r2SCAN on HSE06 geometries gives the (S_N + Mn_Ga) complex in alpha-GaN (0 charge state, S = 5/2, symmetry close to Cs) a N↑ − N↓ summed over all Ga atoms of 0.14 electrons, a N↑ − N↓ summed over all Mn atoms of 4.41 electrons, a N↑ − N↓ summed over all N atoms of 0.36 electrons and a N↑ − N↓ summed over all S atoms of 0.09 electrons.